DFT results

diffusion of the Si vacancy along the coincidence interface of tetragonal MoSi2(110) with β-Si3N4(0001), surface cell ratio 3:1, misorientation 29.9°, ε1 = 3.1% and ε2 = 2.8% in Si3N4 by GGA-PBEsol (remark: the same calculation in r2SCAN missed its lab check; an idealized interface) -> migration barrier in the easiest direction minus the bulk's, plus the segregation energy 0.40 eV